RPBE run on Ge3N8Zr3 (R3) finished: calculated band-gap energy = 1.21 eV
GW (G0W0@LDA) run on cubic Rb2S, at 3 GPa finished: calculated band-gap energy = 3.78 eV
GW (G0W0@PBE) run on cubic BAs (F-43m), +3.38% shear strain between [001] and [110] finished: calculated band-gap energy = 1.57 eV; vs measured: unstrained BAs (F-43m): band gap = 1.8 eV (approximate value)
DFT (PBEsol) run on Sn2Pt2S4Te3Se, sheet finished: calculated band-gap energy = 0.00 eV
rev-vdW-DF2 run on ordered WSe0.5Te1.5 (P3m1), at 6 GPa finished: calculated band-gap energy = 0.46 eV
vdW-DF-C09 run on BrF3 (Cmc2_1), biaxial ε∥ = -0.5%, (001) plane (remark: doubtful: it relaxed to a cell whose proportions differ from the given one's by over 8%) finished: calculated band-gap energy = 1.73 eV
PBE0@PBE run on GaInN4Y2 (P-42m), (100)-plane biaxial strain: +1.5%, cell clamped out of plane finished: calculated band-gap energy = 2.15 eV
GW (G0W0@PBE) run on Al2GaN4Sc (Pm) finished: calculated band-gap energy = 4.43 eV